r2SCAN-D4//ωB97X-D3(BJ) gives the gas-phase dissociative ionization e⁻ + SnOF → SnO + F⁺ + 2 e⁻ (remark: not checked against measurements) a minimum energy thermochemically required for the reaction at 0 K of 20.68 eV. r2SCAN-D4//ωB97X-D3(BJ) predicts that the gas-phase ion-pair formation e⁻ + Ru(acac)(cod) → Ru(cod)⁺ + acac⁻ + e⁻ (acac: acetylacetonato, cod: 1,5-cyclooctadiene) (remark: not checked against measurements) has a minimum energy thermochemically required for the reaction at 0 K of 7.70 eV. PBE0-D3(BJ)//ωB97X-D3(BJ) gives the gas-phase dissociative ionization e⁻ + tBuBr → CH3CBrCH3 + CH3⁺ + 2 e⁻ (parent molecule: tert-butyl bromide) a minimum energy thermochemically required for the reaction at 0 K of 13.53 eV. ωB97M-V//ωB97X-D3(BJ) predicts that the gas-phase dissociative electron attachment e⁻ + 2-C5F8 → CF3CFCCCF3⁻ + F (parent molecule: octafluoro-2-pentyne) (remark: not checked against measurements) has a minimum energy thermochemically required for the reaction at 0 K of 1.57 eV.